Simulation summary

crystal, symmetry, system, functional, remark, result, lab value
o-silicon phosphide, -, -, PBEsol+D3, doubtful: it includes the strain energy of another functional's geometry, formation enthalpy -0.15 eV atom⁻¹, "formation enthalpy -62 kJ/mol, or -0.321 eV/atom (298 K, relative to white phosphorus)"
Ge3Si3N8, Pm, "O substituting for N (site 3 of 8), 1 in 16", PBEsol, -, a-axis length 7.830 Å; unit-cell edge length b 3.016 Å; unit-cell edge length c 7.875 Å; average distance from the impurity site to the 3 nearest atoms 1.836 Å; per-atom volume change ΔV/V_0 1.480 %, -
Au₃Cu, "Pm3̄m, #221", "(111) facet, 9.2 Å film", SCAN, doubtful: it includes the strain energy of another functional's geometry, surface energy per unit area 0.96 J/m2, -
O3-type sodium cobalt oxide, -, -, PBE, -, a-axis length 2.928 Å; unit-cell edge length c 15.60 Å, "a = 2.88, c = 15.58 Å (rhombohedral, ABCABC oxygen packing, powder)"
Sr₅Si₃, "Fmmm, #69", "neutral Si vacancy (V_Si) (8-fold site), 32-atom cell, Si-rich", PBE, -, defect formation enthalpy ΔH_f 1.49 eV, -
NbMoN₂, "P6̄m2, #187", "(112̄0) facet, 4.3 Å film", PBEsol, -, surface energy per unit area 2.68 J/m2, -
CoPtNi, "P2/m, #10", -, PBE, -, a-axis length 4.460 Å; unit-cell edge length b 2.663 Å; unit-cell edge length c 6.407 Å; density 13.66 g cm⁻³; average distance from each atom to its closest neighbor 2.547 Å; interaxial angle β in the conventional cell 92.13 °, -
Zr₄CdSnC₂, "P6̄m2, #187", -, LDA, -, density of electronic states g(E) within roughly 0.4 eV on either side of the Fermi level 0.486 states/eV per atom, -
AgBiOCl₂, "Cmcm, #63", "sheet, 2 layers", r2SCAN+rVV10, "doubtful: the cells may differ in a second way, such as a distortion that only some of them made, so their differences needn't come from the stated change", computed band-gap energy 1.52 eV, -
Na2PdC2, P-3m1, "B substituting for C, under -1.2% of biaxial strain in the (0001) plane (on the ordered crystal's own axes), 8.33% B", PBEsol, -, a-axis length 4.405 Å; unit-cell edge length c 5.258 Å; mean dopant–nearest-neighbour distance 1.399 Å; per-atom volume change ΔV/V_0 0.616 %, -
WV₆N₇, "R3̄, #148", "neutral N vacancy (Vac_N) (next to 6 V), 28-atom cell", r²SCAN, -, average outward displacement of the defect's nearest neighbors -0.145 Å; largest host-atom relaxation distance 0.193 Å, -
Zn₆S₂SeTe₃, "P3m1, #156", -, MACE-MPA-0 (machine-learned potential), -, G_VRH 18.62 GPa; Young's modulus (Voigt–Reuss–Hill average) 49.35 GPa; C11 72.10 GPa; C12 38.32 GPa; C13 26.14 GPa; C33 98.76 GPa, -
ordered Hg₀.₇₅Zn₀.₂₅S₀.₅Te₀.₅, "Cm, #8", -, PET-OMAD-S (machine-learned potential), -, G_VRH 15.01 GPa; Young's modulus (Voigt–Reuss–Hill average) 40.90 GPa; ω_max(Γ) of the simulation cell 267.9 cm⁻¹; Poisson's ratio (Voigt–Reuss–Hill average) 0.362; v_L (polycrystal) 3.081 km s⁻¹; transverse wave speed c_T in a polycrystalline solid 1.431 km s⁻¹, -
AlBN₂, "Pmc2₁, #26", "neutral H interstitial defect (Hᵢ), 64-atom cell", r²SCAN, -, net spin magnetization integrated over the cell 1 μB; maximum site-projected spin moment 0.163 μB, -
LaLuY₂O₆, "Cm, #8", "(010) facet, 3.6 Å film", PBEsol, -, valence band maximum below the vacuum level 4.61 eV, -
ordered In₀.₅Ga₀.₅Sb₀.₅As₀.₅, "R3m, #160", -, SevenNet-0 (machine-learned potential), -, volume per atom 29.8 A^3/atom, -